Computed values

Compound & Case & Method & Remark & Result \\
\hline
hydroxylated rutile SnO2(110) with 4.7 on-top OH and 4.7 bridging OH per square nanometre & reaction O-In(acac)2* + H2O → O-In(OH)(acac)* + Hacac (co-reactant's ligand exchange; following O-H* + In(acac)3 → O-In(acac)2* + Hacac; the grafted In is bonded to one O and one OH of the surface), periodic surface cell, 1.29 nm² & r2SCAN+rVV10 & sensitive to the slab's thickness & change in activation energy on including ZPE, with the adsorbed state as the initial state -0.03 eV; zero-point correction to E_TS, with the separated reactants as the zero of energy 0.09 eV; zero-point vibrational contribution to ΔE_ads in the pre-reaction state 0.12 eV \\
otherwise saturated H/Si(110) surface & reaction SnH3* + H* → SnH2* + H2(g) (elimination from an adsorbed fragment; the group's H leaves with the other site's H) at two bonded surface atoms (Ge-SnH3 and Ge-H), slab area 1.25 nm² per cell & r2SCAN+rVV10 & - & zero-point correction to the activation barrier -0.06 eV \\
pristine InP(110) & reaction H2S(g) → SH* + H* (dissociative adsorption; SH goes to the In atom and H to the P atom) at two top atoms that face each other across a trough (bare In and bare P), slab area 1.47 nm² per cell & r2SCAN+rVV10 & - & change in zero-point energy from the adsorbed initial state to the transition state -0.09 eV; ΔZPE‡ relative to the separated reactants -0.03 eV; ΔZPE_ads (pre-reaction state) 0.06 eV; ZPE correction to the reaction energy, separated reactants to product 0.05 eV \\
F-covered Ru(10-10) (4.4 F atoms per nm² on the terrace) & etch step *RuO3 + *F → RuO3F(g) (the Ru is an adatom, and takes F from the terrace), 0.92 nm^2 surface supercell & r2SCAN+rVV10 & its electronic state is in doubt; r2SCAN+rVV10's magnetism here may be an artefact; the saddle may be that of another motion & zero-point correction to the activation barrier -0.01 eV \\
bare rutile GeO2(110) & etch step COF2(g) → COF (on 1 O) + F (on 1 Ge) (COF2 breaking its C-F bond), 1.07 nm² cell & r2SCAN+rVV10 & sensitive to the slab's thickness & ΔE_ZPE, adsorbed reactant to TS -0.05 eV; ZPE correction to E_TS (referenced to the separated reactants) 0.00 eV; vibrational zero-point correction to ΔE_ads of the unreacted molecule 0.05 eV; zero-point energy correction to the reaction energy relative to the separated reactants 0.04 eV \\
clean (110) surface of GaAs & reaction AsH3(g) → AsH2* + H* (dissociative adsorption; AsH2 goes to the Ga atom and H to the As atom) at two top atoms that face each other across a trough (bare Ga and bare As), periodic surface cell, 1.35 nm² & r2SCAN+rVV10 & - & change in activation energy on including ZPE, with the adsorbed state as the initial state -0.10 eV; zero-point correction to E_TS, with the separated reactants as the zero of energy -0.04 eV; zero-point vibrational contribution to ΔE_ads in the pre-reaction state 0.06 eV; ZPE correction to the reaction energy, separated reactants → product 0.04 eV \\
hydroxylated α-cristobalite SiO2(101) with 4.9 single silanols per nm² & reaction O-WF5* + N2H4 → O-WF4(NHNH2)* + HF (co-reactant's ligand exchange; following O-H* + WF6 → O-WF5* + HF; the grafted W is bonded to one O of the surface), periodic surface cell, 1.63 nm² & r2SCAN+rVV10 & - & change in activation energy on including ZPE, with the adsorbed state as the initial state -0.15 eV; zero-point correction to E_TS, with the separated reactants as the zero of energy 0.00 eV; zero-point vibrational contribution to ΔE_ads in the pre-reaction state 0.15 eV; zero-point vibrational contribution to the energy of reaction, from isolated reactants to isolated products -0.01 eV \\
(0001) surface of InN, hydrogen-terminated away from the reaction site & reaction NH3(g) + C2H5* → NH2* + C2H6(g) (exchange with a surface group; the molecule's H atom bonds to the surface group's C atom, and the rest of the molecule stays on the surface) at a surface In atom, θ_H = 0.75 ML, neighbouring In site occupied by H, cell area 1.30 nm² & r2SCAN+rVV10 & - & change in activation energy on including ZPE, with the adsorbed state as the initial state -0.14 eV; zero-point correction to E_TS, with the separated reactants as the zero of energy -0.02 eV; zero-point vibrational contribution to ΔE_ads in the pre-reaction state 0.12 eV; zero-point vibrational contribution to the energy of reaction, from isolated reactants to isolated products 0.06 eV \\
fluorinated monoclinic ZrO2(-111), with 18.0 F per nm² & ligand transfer F* + SiHCl(CH3)2 → H* + SiFCl(CH3)2, which hands H to a top Zr atom (originally bonded to 5 F and 3 O), 1.33 nm² cell & r2SCAN+rVV10 & the starting site has a lower form; the surface is metastable, as it has a lower form & ZPE(TS) − ZPE(adsorbed state) 0.01 eV; ZPE(TS) − ZPE(separated reactants) 0.05 eV; change in zero-point energy on adsorption, before reaction 0.04 eV \\
(0001)-oriented beta-Si3N4 with surface concentrations of 6.0 NH2/nm2 and 6.0 NH/nm2 & reaction N-H* + SnMe4 → N-SnMe3* + CH4 (first ligand exchange), slab area 1.50 nm² per cell & r2SCAN+rVV10 & - & change in zero-point energy from the adsorbed initial state to the transition state -0.12 eV; ΔZPE‡ relative to the separated reactants -0.12 eV; ΔZPE_ads (pre-reaction state) 0.00 eV; vibrational zero-point energy of the separated products relative to the separated reactants -0.05 eV \\
tetragonal SrTiO3(001) (clean, SrO-terminated) & etch step PF3(g) → F (on 3 Sr and 1 Ti) + PF2 (on 1 O and 2 Sr), with the surface's Ti-O, Sr-O and Sr-O parted (PF3 breaking its P-F bond), 1.21 nm^2 surface supercell & r2SCAN+rVV10 & the path starts from an adduct; the saddle covers only a later part of the step; the saddle may be that of another motion & ZPE(TS) − ZPE(IS), with IS the start of the reaction path 0.00 eV \\
clean β2(2×4)-reconstructed InAs(001) & reaction H2O(g) → OH* + H* (dissociative adsorption; OH goes to the In atom and H to the As atom) at a threefold atom at the trench's edge and the dimer atom that it bears (bare In and bare As), periodic surface cell, 2.96 nm² & r2SCAN+rVV10 & - & change in activation energy on including ZPE, with the adsorbed state as the initial state -0.17 eV; zero-point correction to E_TS, with the separated reactants as the zero of energy -0.09 eV; zero-point vibrational contribution to ΔE_ads in the pre-reaction state 0.08 eV; ZPE correction to the reaction energy, separated reactants → product -0.03 eV \\